Crystal	Space group	Functional	Rigidity modulus [GPa]	Modulus of elasticity in tension [GPa]
Ti3Si	I-4	DFT-r2SCAN	65	168
Sc3Zr3Si2P4S24Cl	P1	r²SCAN+rVV10	12	30
Pd2InSb	Pmn21	DFT-r2SCAN	35	96
BeCN2	Pna21	DFT-r2SCAN	309	705